Simulation summary

Formula & Space group & observed & Method & Remark & Result \\
\hline
SrI$_2$ & R-3m & - & HSE06+D3 & - & theoretical smallest direct gap 4.968 eV; shear modulus (Hill average) 4.47 GPa; Young's modulus (Hill average) 11.40 GPa; elastic constant C11 22.42 GPa; elastic constant C12 6.74 GPa; elastic constant C13 4.45 GPa \\
wurtzite InSb & - & InSb (zincblende, F-43m): band gap 0.17 eV (300 K) & HSE06 hybrid DFT & doubtful: the gap is so narrow that the bands may be crossed or inverted & theoretical smallest direct gap 0.094 eV \\